* Ni1 Pd1 Si2, film, in (010) orientation,, thickness: approx. 11 Å, indexing: ordered cell: PBE work function 4.59 eV
* I1 Mo1 P1 (space group P6$_3$mc, No. 186), two-dimensional crystal, 2L: r²SCAN+D3(BJ) (remark: doubtful) work function 3.32 eV
* Fe2CoNi (space group P4/mmm), (110) surface, 4.1 Å film: revPBE work function 4.42 eV
* Au1 Tl2 (space group I4/mcm, No. 140), (101) face, 6.8 Å thick film: optB88-vdW work function 3.65 eV
* H1 Nb1 (space group I4/mmm, No. 139), (001) face, 7.9 Å thick film: PBEsol work function 3.79 eV
* Mg2CdO3 (space group P-3m1), (10-10) surface, 10.8 Å film: PBE+D3 work function 3.73 eV
* C2 La1, film, in (110) orientation,, thickness ≈ 14 Å: r2SCAN work function 2.24 eV
* B3 Ru2 (space group P6$_3$/mmc, No. 194), (10$\bar{1}$0) face, 5.0 Å thick film: PBEsol work function 5.17 eV